Calculated properties

crystal	system	theory	remark	result
clean copper (111) surface	HfCl4 adsorbed on a full inhibitor layer of pyrrole (bound by pyrrole → C4H4N* + ½ H2; 4.0 per nm²), less one molecule per cell,, 1.48 nm² periodic slab, gas held at 10 Pa	transition-state theory on r2SCAN+rVV10	not checked against measurements; the inhibitors move aside, over an unknown barrier; with estimated vibrations	log10 of the equilibrium fractional coverage by the intact molecule at 250 °C, ignoring reactions 0.0
I2 on α-cristobalite SiO2(101) with 4.9 single silanols per nm²	coverage 0.61 × 10¹⁴ cm⁻², molecular state	r2SCAN+rVV10	-	shortest bond from adsorbate I to surface O 2.74 Å; smallest H-acceptor separation among surface-donated O-H···I hydrogen bonds 2.71 Å; largest adsorption-induced change in I-I bond length 0.031 Å
N-transfer step from adsorbed NHN to the Ir(211) surface, NHN* → NH* + N*	-	optB88-vdW//rev-vdW-DF2	not checked against measurements	ΔE_rxn (species adsorbed separately) -1.10 eV
the reaction Co(EtCp)2* → Co(cyclo[C(CHCH3)CHCHCHCH])(EtCp)* + H* on Al/Co-terminated CoAl(110) precovered with 1.9 CH3CH(CH2)CH3 per nm²	1.6 nm² cell	r2SCAN+rVV10//rev-vdW-DF2	the same calculation in rev-vdW-DF2 missed its lab check on clean surfaces' barriers; the program warned about an electronic state; the slab's lower magnetic state isn't used	change in transition-state energy from the clean surface, with both energies relative to the gas 0.41 eV
third transition state in the aqueous cleavage of the Si-O bond of Si(OSiH3)F2-OSiH3 (a cluster model of SiO2) by NH2OH (by its O)	3 further explicit waters, etchant at 1 mol/L, associative path; at this point: 3 H transfers	ωB97M-V/SMD//B3LYP-D4	-	WBI of the Si–O bond to the leaving group 0.54; IAO atomic charge at the Si centre 1.87 e; charge of the departing O atom in the intrinsic atomic orbital basis -1.02 e
a-InGaZnO4	In atom (bonded to 5 O; 3.87 Å from the defect) at an O vacancy holding one H (charge +1; as H on metal; the missing O was bonded to 1 In, 2 Ga and 1 Zn; nearest metals Ga at 1.8 Å, Zn at 2.1 Å, In at 2.3 Å, Ga at 2.3 Å and Ga at 3.4 Å)	r²SCAN	such values missed their lab check, which had only other elements; a learned potential made the glass	¹¹⁵In quadrupolar coupling constant C_Q -270 MHz; EFG asymmetry parameter η 0.67
dissociation of adsorbed PH into adsorbed H and P on Rh(111)	-	r2SCAN+rVV10//rev-vdW-DF2	not checked against measurements; the slab's lower magnetic state isn't used	ΔE_rxn (species adsorbed separately) -0.60 eV
perovskite polymorph of CaZrO3	coherently strained (001) film, biaxial ε_∥ = -2%, P21/m symmetry, referred to pseudocubic axes with b ≥ a	GGA-PBEsol	the same calculation in PBEsol on the r2SCAN+rVV10 structure missed its lab check	ε_∞ along a 4.72; ε_∞ along b 4.62; ε_∞ along c 4.74
H-covered Si(001)-2×1, calculated in a cell of four dimers	reaction H* + H* → H2(g) (recombinative desorption) at the two atoms of one dimer (Si-H and Si-H), surface supercell of 1.18 nm²	transition-state theory on HSE06-D3(BJ)//r2SCAN+rVV10 with a CCSD(T) cluster correction	r2SCAN+rVV10 missed its lab check on barriers	log10 k (k in s⁻¹) at 400 °C -7.6; log10 k (k in s⁻¹) at 600 °C -2.8; log10 k (k in s⁻¹) at 800 °C 0.3; log10 k (k in s⁻¹) at 1000 °C 2.3
gas-phase dissociative electron attachment e⁻ + SiF2(OiPr) → SiF(OiPr)⁻ + F	-	CCSD(T)//ωB97X-D3(BJ)	not checked against measurements	thermochemical threshold E_th(0 K) 4.51 eV
SiGe (F-43m) with Tl on 3.12% of the Si sites (7.3×10²⁰ cm⁻³)	ordered alloy, periodic array of neutral dopants, at the undoped r2SCAN lattice	r²SCAN	not checked against measurements	mean Δa/a_0 (free cell) 0.334 %; (Δa/a)/N_dopant 4.57 Å3; computed strain-only band gap change ΔE_g on doping 0.015 eV
MoO2(C2H5)Br* fragmentation step giving MoO2Br* + C2H5* on an Mo(110) slab	-	harmonic transition-state theory on optB88-vdW//rev-vdW-DF2	the same calculation in rev-vdW-DF2 missed its lab check on barriers	decadic logarithm of the forward rate coefficient in s⁻¹ at 200 °C 7.7; decadic logarithm of the forward rate coefficient in s⁻¹ at 300 °C 8.7; decadic logarithm of the forward rate coefficient in s⁻¹ at 400 °C 9.3; log10(k_rev/s⁻¹) at 300 °C, per site at unit coverages 6.4